First-principles data

| Crystal | Symmetry | Case | Method | Substitution energy [eV] |
|---|---|---|---|---|
| MoPt2Si3 | Pmc21 | Sn substituting for Si (next to 1 Mo, 5 Pt and 2 Si), 1 in 12 | HSE06 | 1.1 |